Calculated properties

Q: What does DFT-PBE give for SnSiO4 (Cmmm) (-1.6% biaxial strain in the (100) plane)?
A: The static dielectric constant is 12.

Q: What does PBE+D3(BJ) give for ScAgCl<sub>4</sub> (P2/m)?
A: The static dielectric constant is 9.

Q: What does DFT-PBEsol give for ordered Ga<sub>0.5</sub>Al<sub>0.5</sub>N (P-4m2)?
A: The static dielectric constant is 9.

Q: What does DFT-PBE give for wurtzite MgTe (P63mc) (-0.5% biaxial strain in the (0001) plane)?
A: The static dielectric constant is 8.
Experiment gives unstrained MgTe (β, wurtzite, P63mc) a static permittivity of 6.1.

Q: What does DFT-PBEsol give for Ga<sub>3</sub>AsP<sub>2</sub>O<sub>12</sub> (C2) ((100)-plane biaxial strain: +1.6%, cell clamped out of plane)?
A: The static dielectric constant is 6.

Q: What does DFT-PBE give for Sr2Ta2O7 (Fd-3m) (on the lattice of Ca2Ta2O7)?
A: The static dielectric constant is 47.

Task: estimate the DFT-PBE result for La2O3 (P6/mmm) (started as P-62m).
Answer: static dielectric constant 23
Experiment gives La2O3 (hexagonal, P-3m1) a static permittivity of 30.

Task: estimate the DFT-PBE result for Ba<sub>2</sub>SnTiO<sub>6</sub> (Amm2).
Answer: static dielectric constant 24

Q: What does DFT-PBEsol give for MgGeN2 (I-42d)?
A: The static dielectric constant is 9.

Task: estimate the DFT-PBE result for monoclinic Li<sub>2</sub>CO<sub>3</sub> ((100) biaxial strain, ε = -1.5%).
Answer: static dielectric constant 5
As measured, unstrained Li2CO3 (monoclinic, C2/c) has a static permittivity of 4.9 (at 166 kHz).